{"formula": "tetragonal Nb3Mo2", "sg": "I4/mmm", "xc": "HSE", "electronic density of states near the Fermi level (within about 0.4 eV) [states/eV per atom]": 0.711}
{"formula": "trigonal Ge3Si", "sg": "P3m1", "case": "B_Si center (site 1 of 4), on 1 of 12 sublattice sites", "xc": "GGA-PBEsol", "energy of substitution [eV]": 0.96}
{"formula": "tetragonal Ti3MnRh2", "sg": "P4/mmm", "case": "Zr_Ti center (14-fold site), on 1 of 12 sublattice sites", "xc": "PET-OMat-S (machine-learned potential)", "energy of substitution [eV]": 0.47}
{"formula": "tetragonal Cu2Al", "sg": "I41/amd", "case": "(001) surface plane, film 22.2 angstroms in thickness", "xc": "HSE", "remark": "doubtful: it includes the strain energy of another functional's geometry", "γ_surf [J/m²]": 1.47}
{"formula": "SrAu10Zn2", "sg": "P-1", "case": "neutral Au interstitial, 26-atom cell", "xc": "r²SCAN", "electronic density of states near the Fermi level (within about 0.4 eV) [states/eV per atom]": 0.265}
{"formula": "orthorhombic MnAu5Cu6", "sg": "Immm", "case": "(001) surface plane, film 11.8 angstroms in thickness", "xc": "r²SCAN", "γ_surf [J/m²]": 1.26}
{"formula": "rhombohedral CdHgO2", "sg": "R-3m", "case": "(11-20) surface plane, film 3.5 angstroms in thickness", "xc": "HSE", "computed direct gap Eg,dir [eV]": 3.408}
{"formula": "monoclinic LaY2ScP4", "sg": "P2/m", "case": "V_Sc^{×} center, simulation box of 32 atoms", "xc": "GGA-PBEsol", "electronic density of states near the Fermi level (within about 0.4 eV) [states/eV per atom]": 0.370}
{"formula": "monoclinic Ag2CuPSe4", "sg": "C2", "xc": "PET-OMat-S+D3(BJ) (machine-learned potential)", "atomic volume [Å3/atom]": 22.8}
{"formula": "Pd7Au2", "sg": "P-31m", "case": "neutral Pd-on-Au antisite, 27-atom cell, Au-rich", "xc": "vdW-DF3-opt2", "remark": "doubtful: it includes the strain energy of another functional's geometry", "formation enthalpy [eV]": 0.14}
{"formula": "monoclinic RbCrCl3", "sg": "C2/c", "case": "V_Cl^{×} center (site 3 of 3), 40-atom supercell, elemental reference states", "xc": "r2SCAN+rVV10", "remark": "not the ground state; doubtful: it includes the strain energy of another functional's geometry", "formation enthalpy [eV]": 3.65}
{"formula": "BeZnS2", "case": "(010)-oriented slab, film thickness ca. 12 Å, Miller–Bravais indices {10-10} in the hexagonal parent, Te substitution at the outermost S positions", "xc": "r²SCAN", "ionisation energy [eV]": 4.44}
{"formula": "triclinic Ge7S3Se2Te2", "sg": "P1", "case": "I_Te center (site 2 of 2), on 1 of 4 sublattice sites", "xc": "vdW-DF3-opt2", "computed largest eigenvalue gap in the neighborhood of the Fermi level [eV]": 0.233, "computed HOMO-LUMO gap [eV]": 0.000}
{"formula": "trigonal Cd3S2Te", "sg": "P3m1", "case": "(11-20) surface plane, film 6.4 angstroms in thickness", "xc": "HSE", "computed energy gap [eV]": 2.41}
{"formula": "orthorhombic La3Pt4Cd4", "sg": "Immm", "xc": "r²SCAN", "density [g/cm^3]": 10.72, "avg. NN distance rNN [Å]": 2.846, "cell parameter a [Å]": 4.123, "length of lattice vector b [Å]": 8.118, "unit cell dimension c [Å]": 15.24, "average distance d_avg from Cd to the 10 nearest atoms [Å]": 3.102}
{"formula": "monoclinic PtCo2Cu2Al5", "sg": "C2/m", "xc": "PET-OMat-S (machine-learned potential)", "atomic volume [Å3/atom]": 13.8}